Simulation summary

At the PBEsol level, ZrS<sub>2</sub> (No. 14) (remark: doubtful: it includes the strain energy of another functional's geometry) shows a total energy with respect to the P42/nmc structure of -166.4 meV atom⁻¹.